First-principles data

Formula, Space group, Case, Functional, Remark, Surface energy [J/m2]
AgRhS2 (silver rhodium sulfide), "R-3m, #166", (01-15)-oriented surface, r²SCAN+rVV10, -, 0.92
K2TaNbO6 (potassium tantalum niobium oxide), "P4/mmm, #123", (201)-oriented surface, DFT (r2SCAN), -, 1.12
Bi3K4SbO12, "R3, #146", (01-12)-oriented surface, DFT (r2SCAN), may be polar, 0.79
BeGeP2, "Pna21, #33", (210)-oriented surface, DFT (r2SCAN), may be polar, 1.06
Ca5Ge3O11, "C2/m, #12", (101)-oriented surface, DFT (r2SCAN), -, 0.89
La6Cu5Sb8 (lanthanum copper antimonide), "P2221, #17", (010)-oriented surface, DFT (r2SCAN), -, 0.88
Lu-Ta-Re-Os compound LuTa4Re3Os2, "R-3m, #166", (01-15)-oriented surface, DFT (r2SCAN), -, 3.02
GdTi4C2O4, P2/c, (101) surface, DFT (r2SCAN), -, 1.29